Simulation summary

With r2SCAN meta-GGA, we obtain for RuCoTa (space group P63/mmc) a Ta 5d partial density of states at the Fermi level per eV per Ta atom of 0.40, a Co 3d partial density of states at the Fermi level per eV per Co atom of 0.62 and a Ru 4d partial density of states at the Fermi level per eV per Ru atom of 0.43. With r2SCAN meta-GGA, we obtain for LaYCu2Ge2 (space group P-3m1) a real part ε_1 of the complex permittivity for 633 nm light of -2.6 and an imaginary part of the dielectric constant at a wavelength of 633 nm of 16. With r²SCAN+rVV10, we obtain for ZnAgBaSb2 (space group I-4m2) a plasma energy of 3.69 eV, a v_F,rms of 6.37 ×10⁵ m/s, a resistivity–mean free path product (ρλ) of 24.7 ×10⁻¹⁶ Ω m², a lowest plasma frequency ω_p of 3.11 eV, an ω_p,max of 4.64 eV and a ρ × λ (best axis) of 17.7 ×10⁻¹⁶ Ω m². Calculations on C5H4CaN2O5 (space group P21/c) with r²SCAN+rVV10 yield a hole band mass in a direction inclined at 3° to [100] of 0.93 m_e, an effective mass of holes in the b direction of 14 m_e and a hole effective mass at 3° from the normal to the ab plane of 19 m_e.